Calculations on YLuCl2Br4 [C2] with r2SCANh yield a calculated bandgap energy of 5.34 eV.
With vdW-DF3-opt1, we obtain for Hf$_2$CoGe [P2$_1$/m] a calculated bandgap energy of 0.00 eV.
With PET-OMat-S (machine-learned potential), we obtain for Ta$_3$SnSi [Cmmm] a B$_0$ of 172 GPa.
Calculations on PbHg$_2$ZnTe$_4$ [R3m] with PET-MAD-S 1.6 (machine-learned potential) (remark: without LO-TO splitting) yield a top zone-centre optical mode of 121 cm^-1.
With vdW-DF-C09, we obtain for HgB4O7 [Cmcm] an effective mass of electrons of 0.75 m_0.
With BLYP, we obtain for SrAg$_2$SnS$_4$ [I222] (uniaxial [010] strain of -1.6%) a calculated direct gap E$_g$,dir of 0.991 eV.
Calculations on Sc4BAs2 [I4/mmm] with PET-OMAD-S (machine-learned potential) (remark: without LO-TO splitting) yield a top zone-centre optical mode of 644 cm^-1.
Calculations on FeGaIn [Pmmm] (spins alternating (010) planes) with OFR2 yield a DOS near E$_F$ (about ±0.4 eV) of 0.613 states/eV per atom and a max. atomic spin moment m$_s$ of 1.655 Bohr magnetons.
With BLYP, we obtain for Na$_2$Au$_2$SeS$_5$ [C2] a cell volume per atom of 26.9 Å3/atom.
Calculations on antiperovskite tetracobalt nitride (pressure: 4 GPa) with DFT (PBEsol) yield a cell volume per atom of 9.7 Å3/atom.
With DFT (PBEsol), we obtain for Mg3STe2 [Imm2] an effective mass of electrons of 0.20 m_0.
Calculations on ZrNi2Si2 [I4/mmm] (+4.5% shear strain between [100] and [001]) with mBEEF yield a DOS near E$_F$ (about ±0.2 eV) of 0.530 states/eV per atom.
With DFT-LDA, we obtain for MnPtNi$_2$ [P4/mmm] a local orbital moment on the most magnetic species of 0.098 Bohr magnetons.
With DFT (PBEsol), we obtain for Cr$_3$GaN [Cmcm] (remark: doubtful) a magnetization M of 0.13 μB/atom.
Calculations on Sc2CS [P-4m2] with PET-OMat-S (machine-learned potential) yield a cell volume per atom of 19.9 Å3/atom.
Calculations on CoAgInBi [Pmn21] with DFT-LDA yield a DOS near E$_F$ (about ±0.2 eV) of 0.556 states/eV per atom.
With DFT (PBEsol), we obtain for BaNiCu$_2$ [R-3m] a DOS near E$_F$ (about ±0.2 eV) of 0.565 states/eV per atom, a ⟨v$_F$⟩ of 4.552 10⁵ m/s, a G$_H$ of 24.30 GPa, a Young's modulus E in the Hill approximation of 64.82 GPa, a C11 of 151.7 GPa and a C12 of 57.70 GPa.
With MS-PBEl, we obtain for wurtzite indium antimonide (uniaxial [0001] strain of -2.4%) a strain-induced change in total energy of 3.796 meV per atom and a stress along the uniaxial loading direction (positive for tension) of -1.434 GPa.
With r2SCAN meta-GGA, we obtain for Mg5Pd4Pt [P4/mmm] (+3.38% shear strain between [100] and [001]) a strain-induced change in total energy of 4.236 meV per atom and a shear stress τ of 2.565 GPa.
With r2SCAN meta-GGA, we obtain for NbTi$_4$N$_5$ [I4/mmm] a B$_0$ of 302 GPa.
Calculations on CaPt$_3$Si$_2$ [P6/mmm] with r2SCAN meta-GGA yield a cell volume per atom of 17.0 Å3/atom.
Calculations on mercury(II) cyanamide [P2$_1$/c] (-1.5% (001) biaxial strain) with r2SCAN+rVV10 yield a calculated bandgap energy of 2.14 eV.
Calculations on Cs2KCrF6 [Fm-3m] with PBEsol+DMFT yield a largest long-lived d-shell local moment in the paramagnetic state of 2.930 Bohr magnetons and an instantaneous d-shell moment (maximum over sites) of 3.012 Bohr magnetons.
With TASK, we obtain for Se$_2$Te [C2] (remark: doubtful) a harmonic average of the effective mass of holes over crystal directions of 0.258 m_0.